Simulation summary

crystal, system, method, remark, result
two-atom system of uncharged Ca and Mo in free space, "lowest state found, φ defined by V(r) = (Z_1Z_2e²/4πε_0r)φ(r)", scalar-relativistic r²SCAN, not checked against measurements, screening function χ at an internuclear separation of 2 Å 0.000267; screening function χ at an internuclear separation of 2.2 Å 0.000114; screening function χ at an internuclear separation of 2.4 Å 3.13e-05; screening function χ at an internuclear separation of 2.6 Å -1.15e-05; screening function χ at an internuclear separation of 2.8 Å -0.000102
two-atom system of uncharged Li and Be in free space, "lowest state found, φ defined by V(r) = (Z_1Z_2e²/4πε_0r)φ(r)", scalar-relativistic r²SCAN, not checked against measurements, screening function χ at an internuclear separation of 1.2 Å 0.0375; screening function χ at an internuclear separation of 1.3 Å 0.0313; screening function χ at an internuclear separation of 1.4 Å 0.0248; screening function χ at an internuclear separation of 1.5 Å 0.0189; screening function χ at an internuclear separation of 1.6 Å 0.0137; screening function χ at an internuclear separation of 1.8 Å 0.00600